Calculated properties

hexagonal PbI$_{2}$ (0001) [4H polytype] on top of trigonal BeF$_{2}$ (10$\bar{1}$1); r2SCAN+rVV10; work of separation 0.194 J/m²; shortest distance across 2.59 Å; interface dipole -0.522 eV
SiGe (110) with a Zn overlayer; r2SCAN with HSE06 band edges; electron barrier 0.702 eV; hole barrier 0.333 eV
β-Al$_{0.25}$Ga$_{1.75}$O$_{3}$/β-Al$_{1.5}$In$_{0.5}$O$_{3}$ interface on a ($\bar{2}$01) β-Ga$_{2}$O$_{3}$ substrate; a dielectric-dependent hybrid with spin–orbit coupling; electron barrier from the first layer into the second 0.826 eV; theoretical first layer's gap 5.25 eV; theoretical second layer's gap 6.11 eV
CsCl-type NdCd (100) on top of cubic BaO (100); r2SCAN+rVV10 (remark: this method failed a lab check: work of separation); work of separation 1.50 J/m²
orthorhombic SrHfO$_{3}$ (010)/tetragonal Pb$_{2}$ZrTiO$_{6}$ (110) [perovskite (100)] stack; r2SCAN+rVV10 with HSE06 band edges; valence offset (film less substrate) -0.992 eV
tetragonal ScZr$_{5}$Al$_{2}$ in No. 123; r2SCAN; density 5.49 g/cm³; energy above competing phases 14 meV/atom; cohesive energy 5.24 eV/atom; states at Fermi level 0.89 per eV per atom
cubic HfO$_{2}$ (110)/monoclinic Ba$_{3}$As$_{14}$ (010) stack; r2SCAN+rVV10 with HSE06 band edges; valence offset (film less substrate) -2.87 eV; conduction offset (film less substrate) 0.799 eV
trigonal RbBeNbO$_{4}$ in No. 159; r2SCAN; formation energy -2.74 eV per atom
Fm-3m SrO(100) on I-4 ZnGa2S4(100); r2SCAN+rVV10 with HSE06 band edges; valence offset (film less substrate) 2.16 eV; conduction offset (film less substrate) 3.37 eV
CdSe (000$\bar{1}$) with a Be overlayer; r2SCAN; interface energy 1.24 J/m²
a-ZrO$_{2}$ with a CoPt metal gate; r2SCAN (remark: a learned potential made the glass); work function of the parted electrode 4.82 eV; unrelaxed work of separation 1.58 J/m²
tetragonal AlInP$_{2}$ (100) [zincblende (110)] on top of orthorhombic Al$_{2}$TiO$_{5}$ (010); r2SCAN+rVV10; work of separation 0.993 J/m²; shortest distance across 1.79 Å; interface dipole -0.176 eV